DFT (r2SCAN) gives rosiaite-type strontium metaantimonate a ρ of 5.42 g/cm3, a formation energy ΔE<sub>cp</sub> relative to the most competing phases of -104 meV/atom and an E<sub>coh</sub> of 4.74 eV per atom. DFT (r2SCAN) gives a (11-2)-oriented surface of Ca<sub>2</sub>TeO<sub>5</sub> (space group C2/c) a VBM depth below vacuum of 6.53 eV. DFT (r2SCAN) predicts that Co<sub>4</sub>ZnSi<sub>3</sub> (space group R3) has a heat of formation of -0.34 eV per atom. r²SCAN+U predicts that MgZnFe<sub>4</sub>O<sub>8</sub> (space group F-43m) has a heat of formation of -1.89 eV per atom. r²SCAN+DMFT at 600 K with a fixed double counting, paramagnetic gives Mn<sub>5</sub>Co<sub>6</sub>Ge (space group Immm) (double counting: fixed, kelvin: 600) a paramagnetic DMFT band gap of 0.0 eV, a max. long-lived local moment m<sub>z</sub> (DMFT, PM phase) of 3.25 μ_B and a max. local √⟨m_z²⟩ (DMFT) of 3.48 μ_B. r²SCAN+rVV10 gives BaCaP4O12 (space group P21/c) a compression modulus of 44 GPa. DFT (r2SCAN) predicts that Zn<sub>2</sub>AlO<sub>2</sub>N (space group Cmc2<sub>1</sub>) has a compression modulus of 164 GPa. the RPA on formation and cohesion (on r²SCAN's orbitals) predicts that MnCo<sub>5</sub>Ga<sub>2</sub> (space group I4/mmm) has a cohesive energy E<sub>coh</sub> from ACFDT-RPA of 3.68 eV per atom.